Calculations on a freestanding (-101)-oriented monoclinic HfO₂ (P21/c) thin film with a thickness of 8 cation layers (HCl uptake: 1 per 35 Å² per face) with r²SCAN+rVV10 (remark: not checked against measurements) yield a Δd_1,2/d_bulk (cation layers counted from the surface, average of both surfaces) of -5.4 %, a Δd_2,3/d_bulk (cation layers counted from the surface, average of both surfaces) of 3.5 %, a Δd_3,4/d_bulk (cation layers counted from the surface, average of both surfaces) of 0.3 % and a Δd_4,5/d_bulk (cation layers counted from the surface, average of both surfaces) of 0.0 %.
Calculations on a free-standing (010) film of 6 cation layers cut from polar orthorhombic (Pca21) ZrO2 (polar axis c, with 1 × (O replaced by 2 F) on each face per 27 Å² cell) with r²SCAN+rVV10 (remark: not checked against measurements) yield a Δd_1,2/d_bulk (cation layers counted from the surface, average of both surfaces) of -0.7 %, a Δd_2,3/d_bulk (cation layers counted from the surface, average of both surfaces) of 0.2 % and a Δd_3,4/d_bulk (cation layers counted from the surface, average of both surfaces) of -0.7 %.
With r²SCAN+rVV10, we obtain for a free-standing (100) film of 6 cation layers cut from non-polar orthorhombic (Pbcn) Hf0.5Zr0.5O2 (indexed on a 4.9 × 5.7 × 5.2 Å cell, Hf and Zr in alternate planes, at +1.5% biaxial strain, bare) (remark: this method missed its lab check) a Δd_1,2/d_bulk (cation layers counted from the surface, average of both surfaces) of -0.6 %, a Δd_2,3/d_bulk (cation layers counted from the surface, average of both surfaces) of 0.0 % and a Δd_3,4/d_bulk (cation layers counted from the surface, average of both surfaces) of -0.1 %.